Simulation summary

According to PBEsol ΔSCF on r²SCAN+rVV10 geometries, a Cl atom (bonded to Cl) of intact adsorbed Cl2 on am-HfO2 with a surface F concentration of 6.7 at./nm² (0.84 nm⁻² coverage) (remark: its lab check passed, but had no case like this; one small patch, and a learned potential made the glass; the surface is metastable, as it has a lower form; less sure, as electrons probably drifted into a level that the hole pulls down) has a Cl 2p3/2 core ionization energy (relative to the vacuum level of the surface with no adsorbate, calibrated using one experimental peak) of 206.28 eV.
According to r²SCAN ΔSCF on r²SCAN+rVV10 geometries, a Cl atom (bonded to W, and to Ir of the surface; Cl-W 2.55 Å, Cl-surface Ir 2.40 Å; one of 2 alike) of intact adsorbed WOCl4 on clean Ir(111) surface (0.98 nm⁻² coverage) (remark: its lab check passed, but had no case like this; partly dissociated, with a bond stretched by over 18%; at best metastable, as a reacted form is lower) has a Cl 2p3/2 BE (vs. EF, one-point calibration to experiment) of 198.18 eV.
At the PBEsol ΔSCF on r²SCAN+rVV10 geometries level, a surface Cl atom (bonded to Si, and to Hf of the adsorbate; 0.9 Å below the adsorbate-free surface's top heavy atom) beside intact adsorbed Hf(NMe2)4 on Si0.5Ge0.5(100)-(2×1), with one Cl on each dimer atom (coverage 0.82 per nm²) (remark: its lab check passed, but had no case like this; one random arrangement of the alloy; at best metastable, as a reacted form is lower) shows a Cl 2p3/2 core ionization energy (relative to the vacuum level of the surface with no adsorbate, calibrated using one experimental peak) of 204.26 eV.
According to PBEsol ΔSCF on r²SCAN+rVV10 geometries, a Cl atom (bonded to Si; Cl-Si 2.23 Å) of intact adsorbed Si2Cl6 on pristine p(2×2)-reconstructed Ge(100) with buckled dimers (0.78 nm⁻² coverage) (remark: its lab check passed, but had no case like this; at best metastable, as a reacted form is lower) has a Cl 2p3/2 core ionization energy (relative to the vacuum level of the surface with no adsorbate, calibrated using one experimental peak) of 202.86 eV.